Calculated properties

According to GGA-PBE, Sn$_{5}$Si$_{7}$ [No. 156] has a formation energy of 0.17 eV/atom.

According to PET-MAD-S 1.6 (machine-learned potential), WMo$_{7}$ [No. 10] has a formation energy of 0.00 eV/atom.